[HSE06] Cs2Al2P2S (C2/m), neutral P-on-S antisite, 35-atom cell: avg. 1NN radial relaxation around the defect (+ outward, − inward) = 0.045 angstrom, maximum host-atom displacement = 0.154 angstrom
[HSEsol] Ba3Ca (P-6m2), (11-20) surface, 6.3 Å film (remark: doubtful: a label or description may not fit the structure that was computed): N(E) within ~0.2 eV of EF = 1.264 states/eV per atom
[HSE06] CdZn5O6 (No. 6), Mn_Zn defect (site 4 of 5), 1 in 10 (remark: doubtful): calculated largest eigenvalue gap in the neighborhood of the Fermi level = 1.107 eV
[r2SCAN+SOC] Ta5Rh4Pd (No. 123) (remark: doubtful: it includes the strain energy of another functional's geometry): ΔEf = -0.5 eV per atom
[r2SCAN+rVV10] MgZr4Rh5 (No. 123): atomic volume = 17 Å³ per atom
[HSE06] ScCuSe2 (No. 156): atomic volume = 21 Å³ per atom
[r2SCAN] ScCrO4 (No. 63), Mn_Cr defect, 1 in 6: N(E) within ~0.4 eV of EF = 0.276 states/eV per atom, spin polarization near the Fermi level = 99.91 %, net magnetic moment of the simulation cell (spin only) = 7 Bohr magnetons, largest on-site spin moment = 1.506 Bohr magnetons
[HSE06] Mg2CdHg5S8 (I-42m): excess enthalpy over a mechanical mixture of P-4m2 MgCd3S4 and P-4m2 MgHg3S4 = 0.654 meV per atom
[HSE06] NaBeP (P4/nmm), (100) surface, 5.6 Å film: nearest-neighbor distance averaged over all atoms = 2.398 angstrom, film thickness t from the outermost nuclear positions = 4.144 angstrom, minimum atomic pair distance r_min = 2.108 angstrom
[r2SCAN] Ag2HgSnSe2Te2 (No. 42), Ga_Sn defect, 1 in 4: N(E) within ~0.4 eV of EF = 0.230 states/eV per atom
[LDA] Sn2HgBi2 (No. 2) (remark: doubtful: it includes the strain energy of another functional's geometry): ΔEf = 0.0 eV per atom
[HSE06] scandium sesquisulfide (No. 70), (010) facet, 7.7 Å film: ionization energy = 6.1 eV
[PBEsol] La2CuCoGe4 (No. 6): N(E) within ~0.4 eV of EF = 0.477 states/eV per atom
[HISS] Mn2FeSn (No. 216), (110) facet, 6.3 Å film: net magnetic moment μ = 2.9 μ_B/atom
[r2SCAN+SOC] BaLaAu2Sn2 (P-3m1), (11-20) surface, 9.6 Å film: work function = 3.6 eV
[PBEsol] CaYAuSn (F-43m), (110) surface, 7.8 Å film: surface energy γ = 0.8 J m⁻²
[r2SCAN+SOC] TaPd9Zn2 (No. 123), V_Pd (q = 0) defect (site 1 of 4), 48-atom cell, from the pure elements (remark: doubtful: it includes the strain energy of another functional's geometry): defect formation enthalpy ΔHf = 1.8 eV
[HSE06] Sr3ZnIn (No. 63), (001) facet, 8.5 Å film: calculated band gap = 0.0 eV
[r2SCAN] LiNbOsSn (F-43m): atomic volume = 16 Å³ per atom
[r2SCAN] B8 aluminium phosphide: N(E) within ~0.4 eV of EF = 0.151 states/eV per atom
[r2SCAN] RuFeIrSi (F-43m): N(E) within ~0.2 eV of EF = 0.529 states/eV per atom, average Fermi velocity = 2.754 10⁵ m/s, spin polarization near the Fermi level = -65.34 %, largest on-site spin moment = 3.328 Bohr magnetons
[DD-RSH-CAM] Zn3Al2O6 (R3m), neutral Zn vacancy (site 2 of 3), 44-atom cell: calculated gap between the highest occupied and lowest unoccupied levels = 2.414 eV, net magnetic moment of the simulation cell (spin only) = 2 Bohr magnetons, largest on-site spin moment = 0.665 Bohr magnetons
[PBEsol+D3(BJ)] CaAg2Ge2 (No. 69): N(E) within ~0.4 eV of EF = 0.322 states/eV per atom
[HISS] FeIr2Ni8 (No. 12), (100) facet, 12.3 Å film (remark: doubtful: the run may have ended in a false, metastable or unconverged electronic or spin state): N(E) within ~0.2 eV of EF = 0.212 states/eV per atom, spin polarization near the Fermi level = 18.41 %